With r2SCAN meta-GGA, we obtain for NaPbB₅O₉ (space group P2₁/c) a mean electron effective mass of 2.00 m_e.